- bare Ir(111) surface, Cl atom (bonded to 3 Ir of the surface) of reacted HCl (split into Cl (on Ir) and H (on Ir)), θ = 0.98 nm⁻²: r2SCAN ΔSCF on r2SCAN+rVV10 geometries (remark: other products may be lower) core-level Cl 2p3/2 binding energy (from the Fermi level, calibrated to one measured line) 198.80 eV
- amorphous SiO2 bearing 4.1 OH groups per square nanometer, Cl atom (in Cl4Si2; bonded to Si; one of 4 alike) of the adsorbed product of the step O-H* + O-Si(SiCl3)Cl2* → (O)2Si(SiCl3)Cl* + HCl (earlier: Si2Cl6 binds at O-H and loses Cl as HCl; SiCl3 = trichlorosilyl), θ = 0.69 nm⁻²: HSE06 ΔSCF on r2SCAN+rVV10 geometries (remark: its lab check passed, but had no case like this; one small patch, and a learned potential made the glass; the surface is metastable, as it has a lower form; the product may have lower forms) core-level Cl 2p3/2 binding energy (from the vacuum level of the adsorbate-free surface, calibrated to one measured line) 205.75 eV
- amorphous HfO2 with 6.7 OH per nm², Cl atom (bonded to Hf of the surface) of reacted HCl (split into Cl (on Hf) and H (on O)), coverage 0.84 per nm²: r2SCAN ΔSCF on r2SCAN+rVV10 geometries (remark: its lab check passed, but had no case like this; one small patch, and a learned potential made the glass; other products may be lower) core-level Cl 2p3/2 binding energy (from the vacuum level of the adsorbate-free surface, calibrated to one measured line) 202.97 eV
- hydroxyl-terminated wurtzite ZnO(0001) with bridging OH at a surface density of 5.6 nm⁻², Cl atom (in ClMoO2; bonded to Mo, and to Zn of the surface) of the adsorbed product of the step O-H* + MoO2Cl2 → O-MoO2Cl* + HCl, θ = 0.92 nm⁻²: HSE06 ΔSCF on r2SCAN+rVV10 geometries (remark: its lab check passed, but had no case like this; the slab has an unscreened polarization field; the slab's own field lowers the top's lines by roughly 0.2 eV against the substrate's; the product may have lower forms) core-level Cl 2p3/2 binding energy (from the vacuum level of the adsorbate-free surface, calibrated to one measured line) 201.76 eV
- p(2×1)-O/Mo(110) (0.5 ML, threefold hollow), Cl atom (in AlCl2; bonded to Al; Cl-Al 2.08 Å) of reacted AlCl3 (split into AlCl2 (on O) and Cl (on Mo)), θ = 0.89 nm⁻²: RPBE ΔSCF on r2SCAN+rVV10 geometries (remark: its lab check passed, but had no case like this; other products may be lower) core-level Cl 2p3/2 binding energy (from the Fermi level, calibrated to one measured line) 199.22 eV
- clean NiSi(010) (Pnma setting, b the shortest axis), Cl atom (bonded to Si of the surface) of reacted SiCl2 (split into ClSi (on Ni and Si) and Cl (on Si)), θ = 0.89 nm⁻²: PBEsol ΔSCF on r2SCAN+rVV10 geometries (remark: its lab check passed, but had no case like this; the thin slab distorts; the surface is metastable, as it has a lower form; other products may be lower) core-level Cl 2p3/2 binding energy (from the Fermi level, calibrated to one measured line) 198.62 eV
- clean surface of Al2O3 in the amorphous phase, Cl atom (bonded to Al of the surface; one of 2 alike) of reacted SiCl4 (split into Cl2Si (on O) and 2 × Cl (on Al)), θ = 0.90 nm⁻²: HSE06 ΔSCF on r2SCAN+rVV10 geometries (remark: its lab check passed, but had no case like this; one small patch, and a learned potential made the glass; other products may be lower) core-level Cl 2p3/2 binding energy (from the vacuum level of the adsorbate-free surface, calibrated to one measured line) 204.44 eV
- bare Ru(0001) surface, Cl atom (bonded to 3 Ru of the surface) of reacted WOCl4 (split into Cl3OW (on Ru) and Cl (on Ru)), θ = 0.99 nm⁻²: PBEsol ΔSCF on r2SCAN+rVV10 geometries (remark: its lab check passed, but had no case like this; other products may be lower) core-level Cl 2p3/2 binding energy (from the Fermi level, calibrated to one measured line) 198.99 eV
- bare Rh(111) surface, Cl atom (in Cl3Ti; bonded to Ti, and to Rh of the surface; one of 2 alike) of the adsorbed product of the step TiCl4 → TiCl3* + Cl*, θ = 1.01 nm⁻²: PBEsol ΔSCF on r2SCAN+rVV10 geometries (remark: its lab check passed, but had no case like this; the product may have lower forms) core-level Cl 2p3/2 binding energy (from the Fermi level, calibrated to one measured line) 198.60 eV
- bare Cu(111), Cl atom (in ClGa; bonded to Ga) of reacted GaCl3 (split into ClGa (on Cu) and 2 × Cl (on Cu)), coverage 1.14 per nm²: RPBE ΔSCF on r2SCAN+rVV10 geometries (remark: its lab check passed, but had no case like this; other products may be lower) core-level Cl 2p3/2 binding energy (from the Fermi level, calibrated to one measured line) 198.58 eV
- amorphous InGaZnO4 with 6.9 OH per nm², Cl atom (bonded to Ta, and to Zn of the surface) of intact adsorbed TaCl5, coverage 0.86 per nm²: HSE06 ΔSCF on r2SCAN+rVV10 geometries (remark: its lab check passed, but had no case like this; one small patch, and a learned potential made the glass; the surface is metastable, as it has a lower form; at best metastable, as a reacted form is lower; a bond of the surface opens) core-level Cl 2p3/2 binding energy (from the vacuum level of the adsorbate-free surface, calibrated to one measured line) 203.75 eV
- Si(100)-(2×1), with one NH2 and one H on each dimer, and every NH2 on the same side of the row, Cl atom (bonded to Hf; one of 4 alike) of intact adsorbed HfCl4, coverage 0.85 per nm²: HSE06 ΔSCF on r2SCAN+rVV10 geometries (remark: its lab check passed, but had no case like this) core-level Cl 2p3/2 binding energy (from the vacuum level of the adsorbate-free surface, calibrated to one measured line) 202.71 eV
- clean InP(110), Cl atom (bonded to In of the surface) of the adsorbed product of the step MoO2Cl2 → MoO2Cl* + Cl*, θ = 0.68 nm⁻²: HSE06 ΔSCF on r2SCAN+rVV10 geometries (remark: its lab check passed, but had no case like this; the product may have lower forms) core-level Cl 2p3/2 binding energy (from the vacuum level of the adsorbate-free surface, calibrated to one measured line) 202.59 eV
- H-terminated 4H-SiC(0001) (one H per surface Si), Cl atom (in ClMoO2; bonded to Mo) of the adsorbed product of the step Si-H* + MoO2Cl2 → Si-MoO2Cl* + HCl, θ = 1.02 nm⁻²: HSE06 ΔSCF on r2SCAN+rVV10 geometries (remark: its lab check passed, but had no case like this; the product may have lower forms) core-level Cl 2p3/2 binding energy (from the vacuum level of the adsorbate-free surface, calibrated to one measured line) 204.47 eV